First-principles data

optB88-vdW//rev-vdW-DF2 gives SiH2SiH2(ads) → 2 SiH2(ads) on Mo3Si(110) (Si-terminated) with a preadsorbed O coverage of 5.9 nm⁻² (1.35 nm² surface supercell) (remark: the same calculation in rev-vdW-DF2 missed its lab check on clean surfaces' barriers; the layer rearranges into a higher form than its reference, and a lower one may exist; the saddle has no imaginary mode on a rigid slab) a reverse E_a relative to isolated adsorbed products of 0.46 eV.

optB88-vdW//rev-vdW-DF2 gives HCOOH* to HCO* + OH* conversion on an acac-precovered Ir(211) surface (1.6 acac per nm²) (1.82 nm² cell, acac: acetylacetonate) (remark: the same calculation in rev-vdW-DF2 missed its lab check on clean surfaces' barriers; the layer has a lower arrangement that the search missed; counts from the reactant's rearranged layer; the top may be too high, as its layer is in a higher form than the reactant's; the search may have missed a lower arrangement of the layer) a reverse E_a relative to isolated adsorbed products of 1.51 eV.

optB88-vdW//rev-vdW-DF2 gives the elementary step SiH3CH3(ads) → SiH2CH3(ads) + H(ads) on NiSi(111) terminated by both Ni and Si, at a 1-dimethylamino-2-propoxide precoverage of 1.9 nm⁻² (1.54 nm² cell, dmap: 1-dimethylamino-2-propoxide) (remark: the same calculation in rev-vdW-DF2 missed its lab check on clean surfaces' barriers; the layer rearranges into a lower form than its reference; the layer has a lower arrangement that the search missed; the saddle has no imaginary mode on a rigid slab; the barrier may be too low, as DFT didn't follow the whole path) a reverse E_a relative to isolated adsorbed products of 1.27 eV.

optB88-vdW//rev-vdW-DF2 gives the reaction SiH3Cl* → SiH3* + Cl* on Co/Si-terminated CoSi(100) precovered with 3.4 CH2CHCH2 per nm² (1.17 nm² cell) (remark: the same calculation in rev-vdW-DF2 missed its lab check on clean surfaces' barriers; the layer rearranges into a higher form than its reference, and a lower one may exist) a reverse E_a relative to isolated adsorbed products of 0.92 eV, a saddle-point energy with respect to the gaseous reactant of -0.19 eV and a coverage-induced shift of the transition-state energy from its clean-surface value, both relative to the gas phase of 0.92 eV.

optB88-vdW//rev-vdW-DF2 predicts that CH3CH2I* → CH3CHI* + H* on Mo(110) precovered with 10.7 F/nm² (1.12 nm² surface supercell) (remark: the same calculation in rev-vdW-DF2 missed its lab check on clean surfaces' barriers; the layer rearranges into a higher form than its reference, and a lower one may exist; an adsorbed state may be short-lived; the layer has a lower arrangement that the search missed) has a reverse E_a relative to isolated adsorbed products of 1.07 eV.